| Crystal | Symmetry | System | Theory | Remark | Result |
|---|---|---|---|---|---|
| Be2Ge2PSbAs2 | C2 | - | r2SCAN+rVV10 | - | hole conductivity effective mass (directional harmonic mean) 0.168 m0 |
| AgHS | Aem2 | freestanding sheet, 1L | rVV10 | - | hole conductivity effective mass (directional harmonic mean) 0.463 m0 |
| Ni3PtO8 | P-3m1 | - | r2SCAN+rVV10 | doubtful | hole conductivity effective mass (directional harmonic mean) 2.659 m0 |
| CaAl2B2O7 | R-3c | - | DFT (r2SCAN) | doubtful | hole conductivity effective mass (directional harmonic mean) 4.400 m0 |
| CuInSTe | Cc | - | r2SCAN+rVV10 | - | hole conductivity effective mass (directional harmonic mean) 0.536 m0 |
| Li2TeI6 | R-3 | freestanding sheet, number of layers: 2 | MGGAC | - | hole conductivity effective mass (directional harmonic mean) 1.440 m0 |
| Cs2HgClBr3 | Immm | - | DFT-LDA | - | hole conductivity effective mass (directional harmonic mean) 0.633 m0 |
| Sc3Cu2AgSe6 | P-31m | - | DFT (r2SCAN) | - | hole conductivity effective mass (directional harmonic mean) 0.298 m0; VRH shear modulus G 23.28 GPa; Hill-averaged Young's modulus 63.37 GPa; isotropic Poisson ratio (VRH) 0.361; polycrystalline longitudinal sound velocity 4.302 km/s; isotropic aggregate V_S 2.006 km/s |
| RbGaSbH | P3m1 | - | hybrid DFT (HSE06) | doubtful | hole conductivity effective mass (directional harmonic mean) 0.150 m0 |
| CsHF2 | C2/m | - | hybrid DFT (HSE06) | doubtful | hole conductivity effective mass (directional harmonic mean) 3.580 m0 |
| CrPS3Te | C2/m | - | HISS | - | hole conductivity effective mass (directional harmonic mean) 0.777 m0; largest single-site spin moment (m_max) 3.046 μB |
| SrCaAl2O5 | Cm | - | DFT (PBEsol) | doubtful | hole conductivity effective mass (directional harmonic mean) 1.349 m0 |